{"formula": "hexagonal La2O3", "sg": "P-3m1", "case": "Cr on La's site, net spin 5 μB at charge -2 and 4 μB at charge -3", "xc": "DD-r²SCAN", "remark": "one charge is never the lowest (negative U); the spin is unsure; it has rearranged away from the named sites; such values missed their lab check", "lattice relaxation energy in charge state -2, starting from the relaxed structure of charge state -3 [eV]": 0.93, "dimensionless Huang–Rhys coupling constant S for the defect relaxing in charge state -2 from its charge -3 geometry": 54, "effective vibrational energy ħΩ of the charge -2 state along the -2/-3 configuration coordinate [meV]": 13, "effective vibrational energy ħΩ of the charge -3 state along the -2/-3 configuration coordinate [meV]": 14}
{"formula": "α-Al2O3", "sg": "R-3c", "case": "C on O's site next to Zr on Al's site, charge +1, atom: Zr with 5 O at 1.98 to 2.22 Å and 1 C at 2.16 Å, part of the defect", "xc": "r²SCAN ΔSCF", "remark": "such values missed their lab check, which had only other elements", "Zr 3d core-level binding energy shift relative to substitutional Zr on the Al site in charge state +1 [eV]": -1.15, "initial-state Zr 3d binding-energy shift with respect to the Zr_Al defect with charge +1 [eV]": -0.82, "core-hole screening contribution to the Zr 3d binding-energy shift with respect to substitutional Zr_Al with charge +1 [eV]": -0.33}
{"formula": "(11-20) surface of α-AlF3", "case": "reaction Al* + F* + HCOOH(g) → Al(HCOO)* + HF(g) at a top Al atom (originally bonded to 5 F), lateral cell area of 1.39 nm²", "xc": "ωB97M-V//r²SCAN+rVV10", "remark": "not checked against measurements", "reaction energy of ligand uptake [eV]": -0.93}
{"formula": "3C-SiC", "sg": "F-43m", "case": "C on Si's site next to C on Si's site, in its lowest form at each charge", "xc": "HSE06", "remark": "not checked against measurements", "lowest principal elastic dipole moment at charge +2 and E_F = E_v (positive sign: defect expands the lattice) [eV]": -31.4, "P_2 (principal elastic dipole components ordered P_1 ≤ P_2 ≤ P_3, positive = expansive), q = +2, E_F = E_VBM [eV]": -26.9, "elastic dipole tensor, max. principal value (q = +2, E_F at VBM, > 0 for expansion) [eV]": -7.3}
{"formula": "F-43m 3C-SiC with 1.56% Mg occupancy of the Si site (7.6×10²⁰ cm⁻³)", "case": "periodically doped with neutral impurities, r2SCAN cell parameters from before doping, excluding SOC", "xc": "r2SCAN", "remark": "not checked against measurements; the valence band edge is ill-defined", "energy of the lowest majority-spin VBM-derived level relative to the undoped VBM [eV]": -0.241, "share of the majority-spin VBM spectral weight carried by the lowest split level [%]": 22, "shift of the second-lowest majority-spin VBM-derived level upon doping [eV]": 0.067, "spectral weight of the second-lowest-energy component of the split valence band maximum in the majority-spin channel [%]": 77}
{"formula": "BN", "sg": "F-43m", "case": "Fe on B's site, charge -1, spin 2, about D2d symmetry, nucleus: N with 4 B at 1.56 to 1.59 Å, 3.0 Å from the atom with the most spin, mean of 8 alike", "xc": "HSE06", "PAW-sphere p spin population of the atom [electrons]": 0.003}
{"formula": "a-In-Si-O (In:Si = 14:1) containing an H_i defect", "case": "N = 152 atoms, sample 5", "xc": "HISS", "remark": "a learned potential made the glass; not checked against measurements", "conduction band minimum minus the (+1/-1) transition level from the lowest formation energy over sites in each charge state (only the hydride included for -1) [eV]": -1.18, "E_CBM − ε(+1/-1), each charge state in its own ground-state site [eV]": -0.83}
{"formula": "1T-HfS2 (monolayer, free-standing), defect: Ag adatom", "xc": "HSE06", "remark": "depends on the cell's size; not checked against measurements", "E^f[D^0] with fcc Ag as the Ag reservoir [eV]": 1.45}
{"formula": "amorphous In-Zn oxide (In:Zn = 1:5)", "case": "nearest metal to an H on metal at an O vacancy holding one H (charge +1)", "xc": "LAK ΔSCF on r²SCAN geometries", "remark": "not checked against measurements; a learned potential made the glass; some sites include a lasting rearrangement of the glass", "intersite spread in the chemical shift of the Zn 2p photoelectron binding energy (1σ, restricted to the 18 sites where that atom is Zn) [eV]": 0.19}
{"formula": "Ni(tmeda)Cl2* + Al(C2H5)3* → Ni(tmeda)Cl* + Al(C2H5)3Cl* on NiAl(100) (Al-terminated)", "case": "tmeda: tetramethylethylenediamine", "xc": "RPBE//rev-vdW-DF2", "remark": "the barrier may be far too high, as the path may not begin at the reactant's lowest pose", "barrier height from the separately adsorbed reactants [eV]": 0.70}
{"formula": "amorphous In-Ga-Zn oxide (In:Ga:Zn = 1:2:1)", "case": "O atom (bonded to 1 Ga and 2 Zn; 3.32 Å from the defect) at an O vacancy holding two H (charge 0; as two H on metals; the missing O was bonded to 2 Ga and 1 Zn; nearest metals Zn at 1.7 Å, Ga at 1.9 Å, Ga at 2.1 Å, Ga at 3.1 Å and Zn at 3.3 Å)", "xc": "r2SCAN", "remark": "such values missed their lab check; a learned potential made the glass", "C_Q (e²qQ/h) of ¹⁷O [MHz]": 4.97, "EFG asymmetry parameter η": 0.45}
{"formula": "shorted thin-film capacitor of wurtzite-structured Al0.86Sc0.14N(0001) with Ta-terminated TaN(111) as top and bottom electrodes", "case": "8 cation layers thick, ordered alloy with minority cations in zigzag chains, rock-salt TaN strained to match the film, abrupt interfaces, single domain", "xc": "RPBE on r²SCAN+rVV10 geometries", "remark": "the same calculation in HSE06 missed its lab check; an electrode reconstructed", "n-type Schottky barrier with polarisation pointing away from the interface [eV]": 1.59, "E_C − E_F at the interface that the polarisation points towards [eV]": 1.77, "hole barrier Φ_h at the interface with negative bound polarization charge [eV]": 1.91, "hole barrier height for polarization directed toward the interface [eV]": 1.73}
{"formula": "β-Ga2O3", "sg": "C2/m", "case": "N on O's site next to S on O's site, charge +3, on the O site with 3 Ga at 1.84 to 1.94 Å, atom: N with 1 S at 1.62 Å and 3 Ga at 1.95 to 2.26 Å, part of the defect", "xc": "HSE06 ΔSCF on r²SCAN geometries", "remark": "such values missed their lab check", "N 1s core-level binding energy shift relative to substitutional N on the O site in charge state -1 [eV]": 3.50}
{"formula": "In-Ga-O in the amorphous phase (In:Ga at. ratio 3:1)", "case": "In atom (bonded to 5 O; 3.48 Å from the defect) at interstitial H (charge -1; as a hydroxyl; nearest metals In at 2.4 Å, In at 2.6 Å, In at 2.8 Å, In at 2.8 Å and In at 3.5 Å)", "xc": "HSE06 on r²SCAN geometries", "remark": "such values missed their lab check, which had only other elements; a learned potential made the glass; it may ionize in a larger cell; metals trap two of the electrons, and in HSE06 such forms are almost never as stable as charge +1; includes a lasting rearrangement of the glass", "¹¹⁵In nuclear quadrupole coupling constant (C_Q) [MHz]": 249}
{"formula": "monoclinic ZrO2", "sg": "P21/c", "case": "N on O's site next to Y on Zr's site, charge +1, spin 1/2, on the O site with 3 Zr at a mean 2.09 Å, about C1 symmetry, nucleus: O with 3 Zr at 2.08 to 2.17 Å, 2.63 Å from the atom with the most spin", "xc": "HSE06", "PAW-sphere p spin population of the atom [electrons]": 0.023}
{"formula": "bare AlN(10-10)", "case": "ordered monolayer of the phosphonic acid C12H24F3O3P (R-PO(OH)2 → RPO3H* + H*, R = 12,12,12-trifluorododecyl, H* on a surface anion)", "xc": "optB88-vdW on rev-vdW-DF2 geometries", "remark": "not checked against measurements; a small difference, which magnifies errors; at one density or more, protons moved, so the layer isn't quite the equation's product; at one density or more, the molecules pull a cation off the surface, and may etch it", "differential reaction energy per molecule from 3.24 to 4.32 molecules/nm² (negative = favorable) [eV]": -4.5}